Computed values

Within DFT (LDA), SnSi₂Ge₃ [I4̄m2] (applied [100]–[001] shear of +3.6%) (remark: doubtful: it includes the strain energy of another functional's geometry) is found to have an energy relative to the unstrained cell of 5.003 meV/atom. La₂O₂Te (lanthanum oxytelluride) [I4/mmm] was studied in DFT-PBEsol, where its density equals 6.731 g/cm³, its mean distance to the nearest neighbour equals 2.598 Å, its lattice constant a equals 4.082 Å, its lattice constant c equals 12.96 Å and its mean distance from the La site to its 4 nearest neighbours equals 2.363 Å. As measured, La2O2Te (I4/mmm) has a = 4.12, c = 13.1 Å (tetragonal).